Calculations on tetragonal NdPt₂Ge₂ in I4/mmm, No. 139 with r2SCAN+rVV10 yield a volume of 18.9 Å³/atom. Calculations on monoclinic RbSrLaTi₃O₉ in Cm, No. 8 with r2SCAN meta-GGA yield an energy of formation of -3.35 eV/atom. Calculations on defect chalcopyrite ZnGa2S4 in I-4 (temperature: 300, bands: hse06, carriers: holes, doping: 19) with strained cells' stresses (r2SCAN) yield a longitudinal modulus, as AMSET was given it of 94 GPa. With PBEsol, from the Fermi surface, we obtain for L12 Pt₃Ge in Pm-3m, No. 221 a mean plasma frequency of 2.89 eV. Calculations on LaI3 in P63/m with r2SCAN+rVV10 yield an energy of formation of -1.76 eV/atom. Measurements on LaI3 (PuBr3 type, Cmcm) find a formation enthalpy of -700.9 kJ/mol. Calculations on hexagonal B₄N₃F₃ in P-62m, No. 189 with r2SCAN+rVV10 yield an energy of formation of -2.03 eV/atom. With r2SCAN+rVV10, we obtain for rhombohedral KLuTe₂ in R-3m, No. 166 a net moment of 0.00 μB/atom. Calculations on orthorhombic AgIn₂S₃Cl in Imm2, No. 44 with r2SCAN meta-GGA yield a density of 4.75 g/cm³, an energy above competing phases of 6 meV/atom and a cohesive energy of 3.33 eV/atom. With DFT (PBEsol), we obtain for hexagonal LaRhIn in P-62m, No. 189 a volume of 22.4 Å³/atom. Calculations on CaGaCH in P4/nmm with HSE06 hybrid DFT yield a theoretical least direct gap of 1.66 eV. Calculations on Y2AlSi2 in Immm with r2SCAN meta-GGA yield an energy of formation of -0.77 eV/atom. With r2SCAN+rVV10, we obtain for tetragonal YRuOsSb in P4/nmm, No. 129 a net moment of 0.00 μB/atom. With r2SCAN+rVV10, we obtain for triclinic Na₃CrO₃F₃ in P1, No. 1 (nonmagnetic calculation) a volume of 14.0 Å³/atom. Calculations on hexagonal LaAuSb in P6₃/mmc, No. 194 with r2SCAN meta-GGA yield a net moment of 0.00 μB/atom. With HSE06 hybrid DFT, we obtain for RbCaSb in P4/nmm a theoretical band gap of 2.13 eV. Calculations on AgCuZrS3 in Pmma with HSE06 hybrid DFT yield a volume of 20.1 Å³/atom.